Calculated properties

optB86b-vdW gives MgRuO4 (P2/c) a density of states within about 0.4 eV of the Fermi level of 0.637 states/eV per atom. r2SCAN meta-GGA gives the (100) surface of In3PAs2 (Imm2) (6.4 Å film) an electron affinity of 4.43 eV.